First-principles data

HSE06+D3 run on HfNCl [R-3m] finished: formation energy = -2.07 eV atom⁻¹